Calculated properties

TlSrSeI (space group R3m) by r2SCAN+rVV10 => mean Bader basin volume (Tl) 35.6 Å³, mean Bader basin volume (Sr) 19.9 Å³, mean Bader basin volume (Se) 39.0 Å³, mean Bader basin volume (I) 51.1 Å³